DFT results

compound; system; functional; remark; log10 of the forward rate constant in s⁻¹ at 200 °C; log10 of the forward rate constant in s⁻¹ at 300 °C; log10 of the forward rate constant in s⁻¹ at 400 °C
CO* elimination from Ir(acac)(CO)2* to Ir(acac)(CO)* on Ir(111) precovered by 11.2 Al per nm²; 1.61 nm² cell, acac: acetylacetonate; harmonic transition-state theory on r2SCAN+rVV10//rev-vdW-DF2; "the same calculation in rev-vdW-DF2 missed its lab check on clean surfaces' barriers; the surface itself rearranges; a bond is so stretched that an adsorbate may be little more than its pieces; the layer rearranges into a higher form than its reference, and a lower one may exist; it may split as it lands; the search may have missed a lower arrangement of the layer; a lower path, on which other bonds change too, may exist; DFT didn't follow the whole path; may be too fast, as any rise to the separated fragments isn't counted"; 5.4; 6.7; 7.7